Simulation summary

compound, case, theory, remark, result
"OH/H-terminated Si(100)-(2×1) (one of each per dimer, all OH on the same side of the dimer row)", "surface O atom (bonded to H and Si, and to Mg of the adsorbate; donating an H bond to O; level with the adsorbate-free surface's top heavy atom) beside intact adsorbed MgCp2, surface concentration Γ = 0.85 nm⁻²", r2SCAN+rVV10, -, bond length O-H 0.98 Å; bond length O-Si 1.71 Å; bond length O-Mg (to the adsorbate) 2.21 Å; hydrogen-bond length from H to its acceptor (donated to O) 1.98 Å
PtBr2(CO)⁻(g) → PtBr(CO)⁻(g) + Br(g), -, ωB97M-V//ωB97X-D3(BJ), not checked against measurements, dissociation energy at 0 K 1.81 eV
polar orthorhombic (Pca21) Hf0.5Zr0.5O2, "(111) film at -2% biaxial strain, one quasi-random Hf16Zr16O64 cell, lowest unconstrained path found for polarization reversal in 32 formula units", PBEsol, not checked against measurements, switching barrier 25.0 meV per formula unit
amorphous indium gallium zinc oxide (In:Ga:Zn = 2:1:1 in atomic ratio) with interstitial oxygen, "where the defect of charge 0 is a peroxide species, first O coordinated to Ga at 2.09 Å and In at 2.29 Å, second to In at 2.18 and 2.19 Å", r2SCAN, "a learned potential made the glass; not checked against measurements, and a related check on crystals missed; a single hole may be bound too weakly; one site in one model", transition level below conduction band (0/-1) 0.55 eV; transition level below conduction band (-1/-2) 0.64 eV; transition level above valence band (0/-1) 0.71 eV; transition level above valence band (-1/-2) 0.62 eV